Simulation summary

With HISS, we obtain for rhombohedral Bi4S3SeTe2 (R3m) a calculated band gap of 0.65 eV.

With MACE-MPA-0 (machine-learned potential), we obtain for monoclinic Ag2ZnSiS2Se2 (C2) a formation energy of -0.42 eV/atom.

Calculations on tetragonal HfTaMoRu (P4mm) with GGA-PBEsol yield a density of states within about 0.2 eV of the Fermi level of 0.740 states/eV per atom, a mean Fermi velocity of 4.056 10⁵ m/s, a shear modulus (Hill average) of 88.37 GPa, a Young's modulus (Hill average) of 234.2 GPa, an elastic constant C11 of 361.6 GPa and an elastic constant C12 of 173.4 GPa.

With r2SCAN+D3(BJ), we obtain for SbInSe2Te (Cm) (on the lattice of SbGaSe2Te) a mean distance to the nearest neighbour of 2.747 Å and a mean distance from the In site to its 5 nearest neighbours of 2.780 Å.